DFT results

With r2SCAN on HSE06 geometries, we obtain for substitutional Be on the B site paired with substitutional Si on the B site in h-BN (at the measured lattice, charge +1, spin 1/2, about C1 symmetry, nucleus: B with 3 N at 1.42 to 1.46 Å, 1.46 Å from the atom with the most spin) (remark: in a test radical the isotropic part was over 25% off the all-electron value) an a_iso(¹¹B) of -17.1 MHz and an axial part b of the boron-11 hyperfine tensor (where A∥ = a + 2b) of 2.30 MHz.